Simulation summary

Compound & System & Method & Remark & Result \\
\hline
clean W(110) & reaction MoCl5 → MoCl4* + Cl* at a full inhibitor layer of (dimethylamino)trimethylsilane (bound by SiMe3(NMe2) → SiC5H14N* + ½ H2; 2.0 per nm²), 1.48 nm² slab cell, gas phase at 10 Pa & transition-state theory on r2SCAN+rVV10 & not checked against measurements; from a constrained structure, not a true saddle; the inhibitors move aside, over an unknown barrier; the product can fall back, so it assumes a further step that takes 1 s; with estimated vibrations & log₁₀ of the net reaction rate per surface site (s⁻¹) at 250 °C, side reactions ignored -0.8; log₁₀ of the net reaction rate per surface site (s⁻¹) at 400 °C, side reactions ignored -0.4; log₁₀ of the net reaction rate per surface site (s⁻¹) at 550 °C, side reactions ignored -0.2 \\
a-SiO$_2$ (4.1 OH/nm²) & reaction O-H* + MoO2Cl2 → O-MoO2Cl* + HCl at a full inhibitor layer of trimethoxy(propyl)silane (bound by Si(nPr)(OMe)3 + H* → SiC5H13O2* + CH4O; 2.8 per nm²), 1.45 nm² slab cell, gas phase at 10 Pa & transition-state theory on rev-vdW-DF2//r2SCAN+rVV10 & not checked against measurements; one patch of a glass that a learned potential made; the slab has a lower form; with estimated vibrations & log₁₀ of the net reaction rate per surface site (s⁻¹) at 250 °C, side reactions ignored -12.7; log₁₀ of the net reaction rate per surface site (s⁻¹) at 400 °C, side reactions ignored -10.1; log₁₀ of the net reaction rate per surface site (s⁻¹) at 550 °C, side reactions ignored -8.5 \\
clean Ru(0001) & reaction Ru(tmm)(CO)3 → C7H5O3Ru* + H* (by C-H scission; Ru(tmm)(CO)3 = tricarbonyl(trimethylenemethane)ruthenium) at a full inhibitor layer of acetic acid (bound by AcOH → C2H3O2* + ½ H2; 7.6 per nm²), 1.57 nm² slab cell, gas phase at 10 Pa & transition-state theory on rev-vdW-DF2//r2SCAN+rVV10 & not checked against measurements; from a constrained structure, not a true saddle; the final products' energy is unknown; the inhibitors move aside, over an unknown barrier; with estimated vibrations & log₁₀ of the net reaction rate per surface site (s⁻¹) at 150 °C, side reactions ignored -64.2; log₁₀ of the net reaction rate per surface site (s⁻¹) at 250 °C, side reactions ignored -52.1; log₁₀ of the net reaction rate per surface site (s⁻¹) at 350 °C, side reactions ignored -43.9 \\
a-HfO$_2$ (6.7 OH/nm²) & reaction O-H* + Hf(MeCp)2Me(OMe) → O-Hf(MeCp)2Me* + MeOH (Hf(MeCp)2Me(OMe) = methoxo(methyl)bis(methylcyclopentadienyl)hafnium) at a full inhibitor layer of trimethoxy(propyl)silane (bound by Si(nPr)(OMe)3 + H* → SiC5H13O2* + CH4O; 2.5 per nm²), less one molecule per cell,, 1.19 nm² slab cell, gas phase at 10 Pa & transition-state theory on r2SCAN+rVV10 & not checked against measurements; from a constrained structure, not a true saddle; one patch of a glass that a learned potential made; the products lie above the transition state; the separated products may be too high; with estimated vibrations & log₁₀ of the net reaction rate per surface site (s⁻¹) at 150 °C, side reactions ignored -12.2; log₁₀ of the net reaction rate per surface site (s⁻¹) at 250 °C, side reactions ignored -10.1; log₁₀ of the net reaction rate per surface site (s⁻¹) at 350 °C, side reactions ignored -9.0 \\